| formula | space group | functional | bulk modulus B_0 [GPa] | experiment |
|---|---|---|---|---|
| zinc blende indium(III) arsenide | - | PET-OMat-S (machine-learned potential) | 49 | bulk modulus = 59.1 GPa (300 K, average of literature values) |
| Ta2NbCN2 | Amm2 | PET-OMAD-S (machine-learned potential) | 287 | - |
| ferroelectric lithium tantalate | R3c, No. 161 | PBEsol | 134 | bulk modulus = 124.6 GPa (single crystal, 298 K, constant E, Reuss value from measured single-crystal elastic constants) |
| rhombohedral InAlO3 | R32, No. 155 | PBEsol | 201 | - |
| hexagonal Al2GaB3N3P3 | P-62m, No. 189 | PBE+D3(BJ) | 81 | - |
| monoclinic Al3Nb3N8 | Pm, No. 6 | SevenNet-l3i5 (machine-learned potential) | 117 | - |
| SnGe | F-43m | GFN1-xTB (tight binding) | 65 | - |
| cubic Cs6TeSF2 | Fm-3m, No. 225 | PBE | 16 | - |
| MnCoGe2 | P6/mmm | MACE-MPA-0 (machine-learned potential) | 133 | - |
| monoclinic IrCoSi2 | P2_1, No. 4 | PBEsol | 260 | - |
| trigonal In3NAsSb | P3m1, No. 156 | SevenNet-0 (machine-learned potential) | 51 | - |
| rhombohedral CaCdSn2O6 | R3, No. 146 | PBEsol | 125 | - |